{"formula": "slab model of the tetragonal HfO₂ (112) surface (P42/nmc, free-standing, 8 cation layers)", "case": "indexed on a 3.6 × 3.6 × 5.2 Å cell, with 4 H2O taken up on each face per 36 Å² cell", "xc": "PBEsol on r²SCAN+rVV10 geometries", "remark": "not checked against measurements; it may have no barrier to the lower form; only metastable", "energy with respect to the bulk monoclinic (P21/c) phase and isolated H₂O at 0 K [meV per cation]": -50.7}
{"formula": "amorphous InGaZnO4 of low density (4.75 g/cm³)", "case": "Zn atom (bonded to 4 O; 3.86 Å from the defect) at interstitial H (charge -1; as H on metal; nearest metals Zn at 1.6 Å, Zn at 1.7 Å, Ga at 3.7 Å, In at 3.8 Å and Zn at 3.9 Å)", "xc": "DFT-r2SCAN", "remark": "not checked against measurements; a learned potential made the glass; usually not the lowest form at this charge; includes a lasting rearrangement of the glass; without the cell's charged background, about 0.2 eV higher per unit of positive charge; with the core hole its sign may differ", "initial-state Zn 1s core-level binding energy shift relative to the Zn average in the defect-free film [eV]": 0.28, "initial-state chemical shift of the Zn 1s XPS binding energy from the same atom's defect-free value [eV]": 0.07}
{"formula": "(La_Hf, V_O) defect pair at the 180° domain wall parallel to (010) in the polar orthorhombic Pca2₁ phase of Hf₀.₅Zr₀.₅O₂", "case": "with the tetragonal pattern kept and the polar layers in register, cations ordered in planes that alternate along c, charge +1, defect at (0, 0, 0) and (-0.25, -0.25, -0.25) of the non-polar parent's cell, 3-fold O site, one defect per 53 Å² of wall, wall moving with oxygen staying in its cation tetrahedron", "xc": "LDA on r²SCAN+rVV10 geometries", "remark": "not checked against measurements", "barrier to domain-wall motion in the defect-free reference, same wall area [eV]": 0.080}
{"formula": "the gas-phase dissociation FeI(CO) → Fe(CO) + I", "xc": "r²SCAN-D4//ωB97X-D3(BJ)", "remark": "not checked against measurements; a ground state's spin is unsure", "bond dissociation energy (BDE) at 0 K [eV]": 3.65}
{"formula": "CpH adsorbed on Si-terminated IrSi(011) (axes b < a < c)", "xc": "rev-vdW-DF2", "change in zero-point vibrational energy (ZPVE) upon adsorption [eV]": 0.06, "Bader charge on the adsorbate (net) [e]": -1.12, "change in work function due to adsorption of one adsorbate per 1.57 nm² [eV]": -0.41, "highest harmonic wavenumber of the adsorbate [cm⁻¹]": 3098}
{"formula": "wet-etch step in which aqueous HF breaks the Si-O bond of SiH₃-OSiH₃ (a cluster representing HSQ)", "case": "3 further explicit waters, etchant at 1 mol/L, associative path", "xc": "DLPNO-CCSD(T)/CBS//B3LYP-D4 plus ωB97M-V/SMD solvation", "remark": "this method missed its lab check", "Gibbs free energy barrier at 25 °C (largest rise from the reactants or any preceding minimum) [kJ mol⁻¹]": 64.6, "decadic logarithm of the Eyring–Polanyi rate per bond in s⁻¹ at 25 °C with etchant at 1 mol dm⁻³": 1.5}
{"formula": "gas-phase dissociation AlF3(thf)⁺ (in loosely held pieces) → AlF2(thf)⁺ + F", "case": "thf: tetrahydrofuran", "xc": "ωB97M-V//ωB97X-D3(BJ)", "remark": "not checked against measurements", "reaction energy for dissociation at 0 K [eV]": 2.25}
{"formula": "C at the Σ9 (221)[1-10] symmetric tilt grain boundary in fcc Rh", "case": "most stable site, one solute atom per 0.87 nm²", "xc": "DFT-r2SCAN", "shortest C-Rh distance from the solute [Å]": 1.97, "Bader charge of the C solute [e]": -0.51, "Voronoi polyhedral volume of the C solute atom [Å³]": 10.3}
{"formula": "TiN (100), bare", "case": "reaction [C4H7O]* + Ru(PhEt)(Et-chd) → [C4H7O]Ru(PhEt)* + Et-chd (Ru(PhEt)(Et-chd) = (1-ethyl-1,4-cyclohexadiene)(ethylbenzene)ruthenium) at a full inhibitor layer of butanal (bound by butanal → C4H7O* + ½ H2; 5.6 per nm²), 1.78 nm² cell, gas at 10 Pa", "xc": "transition-state theory on optB88-vdW//r²SCAN+rVV10", "remark": "not checked against measurements; from a constrained structure, not a true saddle; with estimated vibrations", "log10 of the reactive uptake coefficient at 250 °C": -47.1}
{"formula": "acid–base equilibrium [Ni(NH₃)₂(H₂O)₄]²⁺ ⇌ H⁺ + [Ni(NH₃)₂(OH)(H₂O)₃]⁺ in aqueous medium", "xc": "PBE0-D3(BJ)/SMD//B3LYP-D4 with no outer waters and a literature proton hydration energy", "remark": "the same calculation in ωB97M-V/SMD missed its lab check; the method's mean absolute error on like measurements is 4.1 log units", "acidity constant pK_a at 25 °C": 14.1}
{"formula": "SiH₃Cl* → SiH₂Cl* + H* on F-precovered, Si-terminated tetragonal MoSi₂(112) (14.5 F/nm²)", "case": "1.24 nm² cell", "xc": "r²SCAN+rVV10//rev-vdW-DF2", "remark": "the same calculation in rev-vdW-DF2 missed its lab check on clean surfaces' barriers; the surface itself rearranges; the layer has a lower arrangement that the search missed; the layer rearranges into a higher form than its reference, and a lower one may exist; may include a further rebuilding of the surface", "activation energy from the adsorbed reactant [eV]": 1.44}
{"formula": "Ti(OMe)4 adsorbed on bare RuAl(110)", "case": "coverage 1.00 per nm², intact", "xc": "r²SCAN+rVV10", "Bader charge on the adsorbate (net, positive for electron loss) [e]": -0.86, "work function shift upon adsorption [eV]": -0.97}
{"formula": "a-InGaZnO (In:Ga:Zn = 1:3:6)", "case": "Zn atom (bonded to 4 O; 3.62 Å from the defect) at an O vacancy (charge +2; the missing O was bonded to 1 In and 2 Zn; nearest metals In at 2.3 Å, Zn at 2.6 Å, Zn at 2.9 Å, Zn at 2.9 Å and Zn at 3.1 Å)", "xc": "DFT-r2SCAN", "remark": "not checked against measurements; a learned potential made the glass; without the cell's charged background, about 0.2 eV higher per unit of positive charge; with the core hole its sign may differ", "initial-state Zn 1s core-level binding energy shift relative to the Zn average in the defect-free film [eV]": 0.32, "initial-state chemical shift of the Zn 1s XPS binding energy from the same atom's defect-free value [eV]": 0.19}
{"formula": "sixth intermediate in the aqueous cleavage of the Si-N bond of Si(NH2)3-NHSi(CH3)3 (a cluster model of SiCN) by H3PO4", "case": "3 further explicit waters, etchant at 1 mol/L, associative path; at this point: adduct", "xc": "ωB97M-V/SMD//B3LYP-D4", "Wiberg bond index (WBI) for the Si-N bond to the departing group": 0.70, "q_IAO(central Si) [e]": 1.72, "IAO partial charge of the leaving nitrogen atom [e]": -1.17}
{"formula": "InAs (F-43m) with Mg on 6.25% of the In sites (1.1×10²¹ cm⁻³)", "case": "periodic array of neutral dopants, at the undoped r2SCAN+rVV10 lattice, no spin-orbit coupling", "xc": "LAK on r²SCAN geometries", "remark": "the same calculation in HSE06 missed its lab check", "computed dopant-induced band-gap change ΔEg between host-derived band edges [eV]": 0.137}
{"formula": "sulfur at the (10-11)[1-210] symmetric tilt grain boundary in hcp ruthenium", "case": "one solute atom per 0.66 nm²", "xc": "DFT-r2SCAN", "remark": "only its sign was checked against measurements", "effect of solute on work of separation, per solute atom, Rice-Wang (positive = cohesion-enhancing, negative = embrittling), ground-state solute site on either fracture surface [eV]": -4.16, "W_sep(segregated) − W_sep(clean), solute at the lowest-energy site on either fracture surface [J/m²]": -1.01}